First-principles data

| compound | space group | theory | remark | total magnetic moment per atom [Bohr magnetons per atom] |
|---|---|---|---|---|
| Ga3Ti2Zr3 | #193 | DFT-r2SCAN | the magnetic order is undecided | 0.2 |
| Bi2MgSr | #139 | r2SCAN+rVV10 | - | 0.0 |
| MoTi2Ge2 | #127 | DFT-PBEsol | - | 0.0 |
| AgZnGaSe3 | Cc | DFT-r2SCAN | - | 0.0 |